With HSE06 hybrid DFT, we obtain for MnFePt2Ni4 intermetallic (space group C222) a magnetization M of 1.44 μB/atom.
Calculations on Ni2Co3Pd intermetallic (space group P-6m2) with vdW-DF-C09 yield a magnetization M of 1.14 μB/atom.
With MGGAC, we obtain for La6IrO12 (space group R-3) a magnetization M of 0.16 μB/atom.
With DFT (PBEsol), we obtain for WMn2Pt intermetallic (space group P4/mmm) ([110] axis strained uniaxially by -0.8%) a magnetization M of 0.46 μB/atom.
With MVS, we obtain for TaV2Pd9 intermetallic (space group P-3m1) a magnetization M of 0.31 μB/atom.
Calculations on NiPtCu2 (space group C2/m) with r2SCAN meta-GGA yield a magnetization M of 0.10 μB/atom.
Calculations on Rh3Cu2In (space group P4/mmm) with rev-vdW-DF2 yield a magnetization M of 0.20 μB/atom.
With r2SCAN+rVV10, we obtain for Hf2TiMnAl3 intermetallic (space group P6mm) ([11-20] axis strained uniaxially by +2%) (remark: doubtful) a magnetization M of 0.31 μB/atom.
Calculations on CrS (space group P63/mmc) with HSE06 hybrid DFT (remark: not the ground state) yield a magnetization M of 2.00 μB/atom.
Calculations on CrMoSi4C6 (space group P3m1) with r2SCAN meta-GGA yield a magnetization M of 0.17 μB/atom.
With DFT-LDA, we obtain for rhombohedral LaFeO3 (space group R-3c) a magnetization M of 0.63 μB/atom. As measured, LaFeO3 (orthorhombic perovskite, Pnma) has a saturation moment per atom of 0.0088 μB (single crystal, in a saturating field, weak ferromagnetic moment of canted antiferromagnet).
With optB86b-vdW, we obtain for LaMnFeSi2 (space group I-4m2) a magnetization M of 0.56 μB/atom.